Simulation summary

Q: What does MACE-MPA-0 (machine-learned potential) give for Ga1 In4 Mg4 (space group Cm)?
A: The E_form is -0.06 eV atom⁻¹.

Q: What does r²SCAN give for CaLa2ThN4 (space group I4/mmm)?
A: The E_form is -1.58 eV atom⁻¹.

Task: estimate the LDA result for Mo1 O6 Rh2 (space group P4_2/mnm) (remark: doubtful: it includes the strain energy of another functional's geometry).
Answer: E_form -1.69 eV atom⁻¹

Q: What does HSE06 give for Bi1 N1 Y2 (space group P4/nmm) (remark: doubtful: it includes the strain energy of another functional's geometry)?
A: The E_form is -1.46 eV atom⁻¹.

Task: estimate the PBEsol result for Co3RhAs4S4 (space group R3).
Answer: E_form -0.59 eV atom⁻¹

Q: What does LDA give for Mg1 Ni2 Si2 Y1 (space group P-3m1) (remark: doubtful: it includes the strain energy of another functional's geometry)?
A: The E_form is -0.70 eV atom⁻¹.

Task: estimate the PBEsol result for ordered PbSe0.6Te0.4 (space group Immm).
Answer: E_form -0.45 eV atom⁻¹

Task: estimate the MS-B86bl result for S2 Se2 Sn1 Zr1 (space group Pmn2_1) (remark: doubtful: it includes the strain energy of another functional's geometry).
Answer: E_form -0.81 eV atom⁻¹